With PW6B95-D3(BJ) on a saddle from the learned potential OrbMol-v2, we obtain for the gas-phase abstraction InCl3 + SiCl3 → InCl2 + SiCl4 (remark: not checked against measurements; DFT didn't confirm this saddle) an electronic energy of the doublet transition state relative to the separated reactants of -25.6 kJ mol⁻¹. Calculations on the gas-phase reaction NH3 + Si(OH)3(Si(OH)3) → SiH(OH)3 + Si(OH)3(NH2) (second reactant: a molecular model of an oxygen vacancy, which is an Si-Si bond; surface modeled: silica) with PBE0-D3(BJ) on a saddle from the learned potential OrbMol-v2 (remark: not checked against measurements; DFT didn't confirm this saddle) yield a zero-point-exclusive TS energy relative to the reactants at infinite separation (S = 0 path, elementary step 2 of 2) of 46.1 kJ mol⁻¹. With r2SCAN-D4 on a saddle from the learned potential OrbMol-v2, we obtain for the vapor-phase conversion of WO3 and CO to WO2 and CO2 via oxygen transfer (remark: not checked against measurements; DFT didn't confirm this saddle) a zero-point-exclusive TS energy relative to the reactants at infinite separation (S = 0 path, elementary step 2 of 2) of -6.9 kJ mol⁻¹. With ωB97M-V on a saddle from the learned potential OrbMol-v2, we obtain for the gas-phase ligand exchange RuCp2 + Al(CH3)3 → Ru(CH3)Cp + Al(CH3)2Cp (remark: not checked against measurements; DFT didn't confirm this saddle) a zero-point-exclusive TS energy relative to the reactants at infinite separation (S = 0 path, elementary step 1 of 2) of 138.9 kJ mol⁻¹. With r2SCAN-D4 on a saddle from the learned potential OrbMol-v2, we obtain for Pt(PF3)3 + SiH4 → PtH(SiH3)(PF3)3 (gas phase, oxidative addition) (remark: not checked against measurements; DFT didn't confirm this saddle) a zero-point-exclusive TS energy relative to the reactants at infinite separation (S = 0 path, elementary step 2 of 2) of -29.7 kJ mol⁻¹. With ωB97M-V on a saddle from the learned potential OrbMol-v2, we obtain for the formation of MoH(BH2O)Cl4 from MoOCl4 and BH3 via gas-phase addition (remark: not checked against measurements; DFT didn't confirm this saddle) a zero-point-exclusive TS energy relative to the reactants at infinite separation (S = 0 path, elementary step 2 of 2) of -14.1 kJ mol⁻¹. Calculations on RhCl3 + H2 → RhH2Cl3 (gas phase, oxidative addition) with r2SCAN-D4 on a saddle from the learned potential OrbMol-v2 (remark: not checked against measurements; DFT didn't confirm this saddle; a ground state's spin is unsure; a far lower saddle may exist) yield a zero-point-exclusive TS energy relative to the reactants at infinite separation (S = 0 path, elementary step 1 of 2) of -2.5 kJ mol⁻¹. Calculations on the bimolecular gas-phase exchange RuOF4 + AlCl3 → RuOClF3 + AlCl2F with r2SCAN-D4 on a saddle from the learned potential OrbMol-v2 (remark: not checked against measurements; DFT didn't confirm this saddle) yield a zero-point-exclusive TS energy relative to the reactants at infinite separation (S = 0 path, elementary step 1 of 2) of -82.2 kJ mol⁻¹. Calculations on the formation of Mo(NH2O)(OH)I2 from MoO2I2 and NH3 via gas-phase addition with PW6B95-D3(BJ) on a saddle from the learned potential OrbMol-v2 (remark: not checked against measurements; DFT didn't confirm this saddle) yield a singlet TS electronic energy with respect to the isolated reactants of 348.4 kJ mol⁻¹. With r2SCAN-D4 on a saddle from the learned potential OrbMol-v2, we obtain for the insertion channel of the gas-phase SiF2 + ScCl3 reaction leading to Sc(SiClF2)Cl2 (remark: not checked against measurements; DFT didn't confirm this saddle) a zero-point-exclusive TS energy relative to the reactants at infinite separation (S = 0 path, elementary step 2 of 2) of -95.7 kJ mol⁻¹.